1. Si: silicon with 2 N and 1 H added, in charge state +1, structure fbf200: r2SCAN ΔE vs. initial structure -1.86 eV